Task: estimate the MACE-MPA-0 (machine-learned potential) result for Ti$_{3}$Ru$_{2}$Ga (P4/mmm, No. 123).
Answer: lowest Γ-point phonon frequency excluding acoustic modes (imaginary reported as negative) 94.17 cm-1

Task: estimate the HSE06 result for ScMg$_{3}$AlO$_{6}$ (R3m, No. 160).
Answer: computed bandgap 5.44 eV

Task: estimate the PET-OMat-S (machine-learned potential) result for In2Al2N3As (Cmm2) (at 1.5 GPa).
Answer: V/N 15.6 Å³ per atom

Task: estimate the HSE06 result for CdAlSbSe (R3m) (-3% biaxial strain in the (0001) plane).
Answer: lowest Γ-point phonon frequency excluding acoustic modes (imaginary reported as negative) 44.29 cm-1